Simulation summary

Compound  System  Method  Remark  Core-level O 1s binding-energy shift (relative to its element's mean in the defect-free film) [eV]
non-crystalline In–Ga–Zn oxide with [In]:[Ga]:[Zn] = 10:1:1  O atom (of a hydroxyl; neighbours In at 2.18 Å (which has 5 O), In at 2.19 Å (5 O); H at 0.982 Å; 0.98 Å from the defect) at interstitial H (charge +1; as a hydroxyl; nearest metals In at 2.6 Å, In at 2.6 Å, In at 3.0 Å, In at 3.1 Å and In at 3.2 Å)  LAK ΔSCF on r2SCAN geometries  a learned potential made the glass; includes a lasting rearrangement of the glass; without the cell's charged background, about 0.2 eV higher per unit of positive charge  1.26